Computed values

crystal & symmetry & case & functional & remark & E_form [eV atom⁻¹] \\
\hline
tetragonal LuMn₂O₄ & I4₁/a & - & PBE+U & - & -2.59 \\
trigonal CoCuPt & P3m1 & - & PBEsol & not the ground state & 0.04 \\
trigonal HfN₃NbZr & P3m1 & - & PBEsol & - & -1.73 \\
Pb2ScNbO6 & P4/mmm & - & AM05 & doubtful: it includes the strain energy of another functional's geometry & -2.34 \\
orthorhombic F₄Ge₃P₄Zn₃ & Imm2 & - & SevenNet-l3i5 (machine-learned potential) & - & -0.79 \\
tetragonal Br₃Cl₃Cs₂Sn₂ & P4mm & - & r2SCAN & doubtful: it includes the strain energy of another functional's geometry & -1.54 \\
monoclinic Li₂NbO₆Ta & C2/c & - & LDA & - & -2.94 \\
cubic Co₂HfSc & Pm3̄m & - & PBEsol & doubtful: it includes the strain energy of another functional's geometry & -0.39 \\
trigonal C₂SiTa & P3m1 & P3m1-ordered, unlike-pair fraction 38% & PET-OMAD-S (machine-learned potential) & - & 0.04 \\
Sn3N4 & P31c & - & PBE & - & 0.36 \\
cubic AlAuGa & F4̄3m & - & MACE-MPA-0 (machine-learned potential) & - & -0.32 \\
Na2MgPb & P63/mmc & - & TPSS & - & -0.14 \\
trigonal BeHgS₂ & P3m1 & - & LDA & - & -0.68 \\
rhombohedral As₆Ga₇P & R3 & - & r²SCAN+D3(BJ) & - & -0.46 \\
rhombohedral Ir₃Se₈ & R3̄ & - & r2SCAN & doubtful: it includes the strain energy of another functional's geometry & -0.35 \\
Pd2Pt2GeSi3 & Pm & - & vdW-DF-cx & doubtful: it includes the strain energy of another functional's geometry & -0.58 \\